hydroxylated hexagonal La2O3(0001), with 10.0 OH per nm², surface O atom (bonded to H and 2 La, and to Hf of the adsorbate; level with the adsorbate-free surface's top heavy atom) beside the adsorbed product of the step O-Hf(NMe2)3* + H2O → O-Hf(NMe2)2(OH)* + HNMe2 (earlier: Hf(NMe2)4 binds at O-H and loses NMe2 as HNMe2), coverage 0.83 per nm² by PBEsol ΔSCF on r²SCAN+rVV10 geometries (remark: its lab check passed, but had no case like this; one of several forms of this termination; the surface is metastable, as it has a lower form; the product may have lower forms; a little less sure, as it converged slowly) -> EB(O 1s) (adsorbate-free surface E_vac = 0, calibrated to one experimental line) 534.80 eV
bare α-quartz SiO2(0001), closed by siloxane bridges, surface O atom (bonded to Si, and to Si of the adsorbate; 0.7 Å above the adsorbate-free surface's top heavy atom) beside the adsorbed product of the step SiMe3(NMe2) → SiMe3* + NMe2*, coverage 0.70 per nm² by PBEsol ΔSCF on r²SCAN+rVV10 geometries (remark: its lab check passed, but had no case like this; the product may have lower forms) -> EB(O 1s) (adsorbate-free surface E_vac = 0, calibrated to one experimental line) 537.45 eV, O 1s CLS relative to the substrate component -0.83 eV
aminated monoclinic HfO2(001), with 3.8 bridging NH2 and 3.8 bridging OH per nm², O atom (in C7H5CoO2; bonded to C, and to 2 Hf of the surface) of reacted CoCp(CO)2 (turned into C7H7CoNO2 (with NH2 from the slab, on Hf)), coverage 0.95 per nm² by r²SCAN ΔSCF on r²SCAN+rVV10 geometries (remark: its lab check passed, but had no case like this; the surface is metastable, as it has a lower form; other products may be lower; less sure, as electrons probably drifted into a level that the hole pulls down) -> EB(O 1s) (adsorbate-free surface E_vac = 0, calibrated to one experimental line) 536.34 eV, O 1s CLS relative to the substrate component 1.63 eV, final-state contribution to the O 1s core-level shift relative to the substrate peak 0.56 eV
clean Pd(111), O atom (in OH; bonded to H, and to 3 Pd of the surface) of the adsorbed product of the step H2O → OH* + H* (H2O dissociates at a bond to H), adsorption density 0.95 nm⁻² by r²SCAN ΔSCF on r²SCAN+rVV10 geometries (remark: the product may have lower forms) -> O 1s core-level binding energy relative to EF (calibrated against one experimental peak) 530.51 eV
am-Al₂O₃ with a surface OH concentration of 7.2 per nm², surface O atom (bonded to 2 Al; accepting an H bond from N; 2.4 Å below the adsorbate-free surface's top heavy atom) beside reacted Mo(NtBu)2(NMe2)2 (turned into C12H31MoN4 (with H from the slab, on O)), adsorption density 0.45 nm⁻² by HSE06 ΔSCF on r²SCAN+rVV10 geometries (remark: its lab check passed, but had no case like this; one small patch, and a learned potential made the glass; the surface is metastable, as it has a lower form; other products may be lower) -> EB(O 1s) (adsorbate-free surface E_vac = 0, calibrated to one experimental line) 535.30 eV, O 1s CLS relative to the substrate component -0.69 eV
am-InGaZnO₄ with a surface OH concentration of 6.9 per nm², surface O atom (bonded to Ga, and to W of the adsorbate; 0.5 Å below the adsorbate-free surface's top heavy atom) beside the adsorbed product of the step O-H* + O-W(NtBu)2(NMe2)* → (O)2W(NtBu)2* + HNMe2 (earlier: W(NtBu)2(NMe2)2 binds at O-H and loses NMe2 as HNMe2), adsorption density 0.86 nm⁻² by HSE06 ΔSCF on r²SCAN+rVV10 geometries (remark: its lab check passed, but had no case like this; one small patch, and a learned potential made the glass; the surface is metastable, as it has a lower form; the product may have lower forms) -> EB(O 1s) (adsorbate-free surface E_vac = 0, calibrated to one experimental line) 535.51 eV, O 1s CLS relative to the substrate component 0.97 eV
anatase TiO₂(001) hydroxylated to 4.7 terminal OH groups/nm², surface O atom (bonded to Ti, and to Ti of the adsorbate; 0.4 Å above the adsorbate-free surface's top heavy atom) beside the adsorbed product of the step O-Ti(C5Me5)(OMe)2* + H2O → O-Ti(C5Me5)(OH)(OMe)* + MeOH (earlier: Ti(C5Me5)(OMe)3 binds at O-H and loses OMe as MeOH), adsorption density 0.78 nm⁻² by HSE06 ΔSCF on r²SCAN+rVV10 geometries (remark: its lab check passed, but had no case like this; the real surface's full reconstruction is left out; the product may have lower forms) -> EB(O 1s) (adsorbate-free surface E_vac = 0, calibrated to one experimental line) 535.45 eV, O 1s CLS relative to the substrate component -0.30 eV
Ge(100)-(2×1), with one OH and one H on each dimer, and every OH on the same side of the row, O atom (in C4H10AlO; bonded to C and Al) of the adsorbed product of the step O-H* + AlMe2(OiPr) → O-AlMe(OiPr)* + CH4, coverage 0.78 per nm² by HSE06 ΔSCF on r²SCAN+rVV10 geometries (remark: its lab check passed, but had no case like this; the product may have lower forms) -> EB(O 1s) (adsorbate-free surface E_vac = 0, calibrated to one experimental line) 535.01 eV
(2×1)-reconstructed bare diamond(100) surface with unbuckled dimers, O atom (bonded to C, and to C of the surface; accepting an H bond from O) of intact adsorbed acetylacetone (enol), adsorption density 0.99 nm⁻² by HSE06 ΔSCF on r²SCAN+rVV10 geometries (remark: at best metastable, as a reacted form is lower) -> EB(O 1s) (adsorbate-free surface E_vac = 0, calibrated to one experimental line) 537.98 eV
bare Cu(111), O atom (bonded to C and Ti) of intact adsorbed Ti(OiPr)4, coverage 0.67 per nm² by PBEsol ΔSCF on r²SCAN+rVV10 geometries (remark: its lab check passed, but had no case like this; the hole is probably overscreened in this small cell; a charge-transfer final state, so the main line may lie higher) -> O 1s core-level binding energy relative to EF (calibrated against one experimental peak) 532.37 eV
clean Rh(111), O atom (bonded to H and Si, and to Rh of the surface) of intact adsorbed SiMe3(OH), adsorption density 1.01 nm⁻² by RPBE ΔSCF on r²SCAN+rVV10 geometries (remark: its lab check passed, but had no case like this) -> O 1s core-level binding energy relative to EF (calibrated against one experimental peak) 532.23 eV
monoclinic ZrO₂(-111) hydroxylated to 4.5 bridged OH groups/nm², surface O atom (bonded to 2 H and Zr; donating an H bond to Se; 1.0 Å above the adsorbate-free surface's top heavy atom) beside reacted H2Se (split into HSe (on Zr) and H (on O)), adsorption density 0.75 nm⁻² by r²SCAN ΔSCF on r²SCAN+rVV10 geometries (remark: its lab check passed, but had no case like this; other products may be lower) -> EB(O 1s) (adsorbate-free surface E_vac = 0, calibrated to one experimental line) 538.06 eV, O 1s CLS relative to the substrate component 3.40 eV, initial-state contribution to the O 1s core-level shift relative to the substrate peak 1.63 eV, final-state contribution to the O 1s core-level shift relative to the substrate peak 1.77 eV
β-Si₃N₄(10-10) termination carrying 4.5 NH₂ + 4.5 NH per nm², O atom (in O2; bonded to O, and to Si of the surface; accepting an H bond from N) of reacted O3 (split into H2NO (with NH2 from the slab, with no bond to the surface) and O2 (on Si)), adsorption density 0.76 nm⁻² by PBEsol ΔSCF on r²SCAN+rVV10 geometries (remark: its lab check passed, but had no case like this; other products may be lower; less sure, as electrons probably drifted into a level that the hole pulls down) -> EB(O 1s) (adsorbate-free surface E_vac = 0, calibrated to one experimental line) 536.99 eV
bare β-Ga2O3(010), O atom (in ClMoO2; bonded to Mo) of reacted MoO2Cl2 (split into ClMoO2 (on Ga and O) and Cl (on Ga)), coverage 0.73 per nm² by HSE06 ΔSCF on r²SCAN+rVV10 geometries (remark: its lab check passed, but had no case like this; the surface is metastable, as it has a lower form; other products may be lower; less sure, as electrons probably drifted into a level that the hole pulls down) -> EB(O 1s) (adsorbate-free surface E_vac = 0, calibrated to one experimental line) 537.00 eV, O 1s CLS relative to the substrate component 0.71 eV
Si₀.₅Ge₀.₅(100) slab with one Si-bound OH and one Ge-bound H per dimer, alternating between the two sides of the row, O atom (in C5H2F6O2; bonded to C, and to Si of the surface; accepting an H bond from O) of reacted hexafluoroacetylacetone (enol) (inserted into a surface Ge-Si bond), adsorption density 0.82 nm⁻² by PBEsol ΔSCF on r²SCAN+rVV10 geometries (remark: its lab check passed, but had no case like this; one random arrangement of the alloy; other products may be lower) -> EB(O 1s) (adsorbate-free surface E_vac = 0, calibrated to one experimental line) 536.71 eV
orthorhombic Hf0.5Zr0.5O2 between TiN(111) electrodes with 5.6 more O per nm², added O atom (bonded to 1 Hf at 2.04 Å and 3 Ti at 2.13 to 2.15 Å; 1.2 Å outside the electrode's outer plane that the polarization points towards) at interstitial O (1.2 Å outside the electrode's outer plane that the polarization points towards) in a stack by r²SCAN ΔSCF (remark: atoms' shifts narrowly missed their lab check; one small model of the interface; the oxide has a head-to-head domain wall; includes a wider rearrangement of the stack; atoms move off their sites; the oxide's binding energies are probably too high) -> Fermi-level-referenced O 1s binding energy (calibrated with one measured line) 531.40 eV